## Ba3Sn2 intermetallic [P43212]
r2SCAN results
K0: 28 GPa